Simulation summary

| formula | symmetry | functional | remark | bulk over shear modulus | longitudinal sound speed [km/s] | transverse sound speed [km/s] | mean sound speed [km/s] | Debye temperature [K] | minimum lattice thermal conductivity [W/(m K)] |
|---|---|---|---|---|---|---|---|---|---|
| MgAg2Zn10 | Fmmm, orthorhombic | r2SCAN meta-GGA | metallic, and in good metals electrons carry most of the heat | 3.54 | 4.04 | 1.83 | 2.06 | 245 | 0.68 |
| distrontium silicate | P21/m, monoclinic | r2SCAN meta-GGA | - | 2.40 | 4.95 | 2.56 | 2.87 | 348 | 0.93 |
| C14H12MnN2O4S | P-1, triclinic | r2SCAN+rVV10 | - | 2.00 | 4.02 | 2.20 | 2.45 | 342 | 1.0 |
| HfCo2Al5 | I4/mmm | r2SCAN meta-GGA | metallic, and in good metals electrons carry most of the heat | 1.36 | 6.54 | 3.98 | 4.40 | 542 | 1.4 |
| CrRuIr2 | Pmm2 | r2SCAN meta-GGA | metallic, and in good metals electrons carry most of the heat | 1.56 | 5.73 | 3.37 | 3.74 | 466 | 1.2 |
| NdAl3(BO3)4 | C2/c | r2SCAN meta-GGA | - | 2.27 | 8.71 | 4.59 | 5.14 | 730 | 2.3 |
| RbK2Mn2F7 | I4/mmm | r2SCAN+U | - | 2.19 | 5.03 | 2.68 | 2.99 | 354 | 0.91 |
| KC3O5N4H | P-1, triclinic | r2SCAN meta-GGA | - | 2.09 | 3.76 | 2.03 | 2.27 | 292 | 0.81 |
| SrPdSb2 | Cmcm | r2SCAN+rVV10 | metallic, and in good metals electrons carry most of the heat | 3.09 | 3.69 | 1.75 | 1.97 | 197 | 0.45 |
| Ta3Nb3Sb2 | Pmm2 | r2SCAN meta-GGA | metallic, and in good metals electrons carry most of the heat | 2.11 | 5.07 | 2.74 | 3.05 | 345 | 0.84 |
| TaRhIrCu | F-43m, cubic | r2SCAN meta-GGA | metallic, and in good metals electrons carry most of the heat | 3.86 | 4.79 | 2.10 | 2.37 | 290 | 0.85 |
| Hf2Pd2In | P4/mbm, tetragonal | r2SCAN meta-GGA | metallic, and in good metals electrons carry most of the heat | 2.52 | 4.33 | 2.20 | 2.47 | 276 | 0.68 |
| UMoB4 | Cmmm, orthorhombic | r2SCAN meta-GGA | metallic, and in good metals electrons carry most of the heat | 1.14 | 7.14 | 4.54 | 4.99 | 677 | 1.9 |
| Ca3ScNi8 | R3m, rhombohedral | r2SCAN meta-GGA | metallic, and in good metals electrons carry most of the heat | 2.52 | 5.34 | 2.72 | 3.05 | 371 | 1.0 |
| ZnCrRhO4 | Imma | r2SCAN+U | - | 2.98 | 6.77 | 3.26 | 3.66 | 496 | 1.5 |
| BaAu2Bi2 | I4/mmm, tetragonal | r2SCAN+rVV10 | metallic, and in good metals electrons carry most of the heat | 4.52 | 2.74 | 1.13 | 1.28 | 125 | 0.30 |